DFT results

K3Ac2ScS6 in C2/m by r2SCAN+rVV10 -> a-axis hole effective mass 1.9 m₀, effective mass of holes in the b direction 1.9 m₀, effective mass of holes along c* 5.1 m₀